First-principles data

When LaAlO$_3$ (I4/mcm) (under +3% shear between [110] and [001]) is calculated with GGA-PBEsol, the theoretical minimum direct band gap is 3.664 eV. Measurements on unstrained LaAlO3 (perovskite, R-3c) find a band gap of 5.6 eV.

We ran RPBE on MgCdZn$_3$S$_5$ (R3m) and found that its theoretical minimum direct band gap is 2.120 eV.

When CdGa$_2$GeN$_4$ (I$\bar{4}$) ((001) plane strained biaxially by +1.5%, remaining dimensions unchanged) is calculated with WC, the theoretical minimum direct band gap is 0.790 eV.

When 3R-MoSe2 (R3m) (+1% biaxial strain in the (0001) plane) is calculated with PBE0@PBE, the theoretical minimum direct band gap is 2.490 eV. As measured, unstrained MoSe2 (P63/mmc) has a smallest direct gap of 1.55 eV (single crystal, 300 K, A exciton transition energy, exciton binding not added, piezoreflectance).

When CuAu-ordered Ga2AsP (P-4m2) is calculated with GW (G₀W₀@PBE), the theoretical minimum direct band gap is 1.359 eV. As measured, GaP0.5As0.5 (alloy, F-43m) has a smallest direct gap of 2.04 eV (polycrystal, 1e+17 carriers per cm³, 300 K, electroreflectance).

When CrO3 (Ama2) (+3% uniaxial strain along [100]) is calculated with optB88-vdW, the theoretical minimum direct band gap is 1.905 eV. Experimentally, unstrained CrO3 (Ama2) has an optical gap of 2.0 eV (crystalline).

When Ga5AlAs6 (P3m1) (-1.6% uniaxial strain along [1-100]) is calculated with GGA-PBEsol, the theoretical minimum direct band gap is 0.186 eV.

We ran GGA-PBEsol on Pb3Sn2O7 (I4/mmm) and found that its theoretical minimum direct band gap is 2.373 eV.

We ran HSE06@PBE on Ag3PO3 (R3c) and found that its theoretical minimum direct band gap is 2.388 eV.

We ran PBE0 on Pb$_2$HfTiO$_6$ (Fm$\bar{3}$m) (remark: doubtful: the step to a band edge, which was taken from another method's bands, may not hold here) and found that its theoretical minimum direct band gap is 4.687 eV.

When WMoTe$_4$ (P$\bar{6}$m2) (+4.5% (0001) biaxial strain) is calculated with HSE, the theoretical minimum direct band gap is 1.052 eV.

When La$_2$YSc$_3$O$_9$ (P3m1) is calculated with GGA-PBEsol, the theoretical minimum direct band gap is 3.113 eV.